Mg2Ge2N3Cl3 (R3), +2.4% biaxial strain parallel to (10-10) by DFT (PBEsol) → strain energy 7.872 meV atom⁻¹, average in-plane stress (tensile positive) 3.528 GPa